formula & space group & system & functional & remark & result \\
\hline
Cd3Hg2Se5 & R3m & (11-20) surface, 6.5 Å film & AM05 & doubtful: it includes the strain energy of another functional's geometry & surface energy σ 0.33 J/m2 \\
CaAu10Cu2 & P-1 & neutral Au vacancy (12-fold site), 26-atom cell & r2SCAN+D4 & - & density of electronic states g(E) within roughly 0.4 eV on either side of the Fermi level 0.270 states/eV per atom \\
NiZn$_{3}$Zr$_{4}$ & P4/mmm, #123 & Cu substituting for Zn (site 2 of 2), 1/12 substitution & vdW-DF2 & doubtful: it includes the strain energy of another functional's geometry & energy of substitution 0.15 eV \\
Mn$_{2}$PuSi$_{2}$ & I4/mmm, #139 & - & PBEsol & - & density of electronic states g(E) within roughly 0.2 eV on either side of the Fermi level 1.713 states/eV per atom; near-E$_{F}$ spin polarization 78.00 %; highest spin moment of any atom 4.591 μB \\
CdMgS$_{2}$ & Cm, #8 & - & HSE06 & - & calculated band-gap energy 3.15 eV \\
Cl$_{2}$CuLi$_{4}$N & Immm, #71 & (100) face, 9.0 Å slab & PBEsol+U & - & electron affinity 3.20 eV \\
Ba$_{12}$Ni$_{4}$O$_{15}$Si & C2, #5 & - & r2SCAN+rVV10 & - & calculated largest eigenvalue gap in the neighborhood of the Fermi level 0.585 eV; calculated energy separation between the highest filled and lowest empty states 0.585 eV \\
cobalt(IV) oxide & - & Ni substituting for Co in a sheet, 1/12 substitution & r2SCAN+rVV10 & - & density of electronic states g(E) within roughly 0.4 eV on either side of the Fermi level 0.582 states/eV per atom; near-E$_{F}$ spin polarization -93.00 %; total spin magnetic moment of the cell 11 μB; highest spin moment of any atom 0.739 μB \\